Computed values

thortveitite-type Lu2Si2O7 | DFT-HSE06 | shortest Lu–neighbor distance in the first coordination shell: 2.206 Å | distance from Lu to its farthest first-shell neighbor: 2.279 Å
Lu2Br5 (space group P21/m) | r2SCAN+D3(BJ) | shortest Lu–neighbor distance in the first coordination shell: 2.755 Å | distance from Lu to its farthest first-shell neighbor: 3.075 Å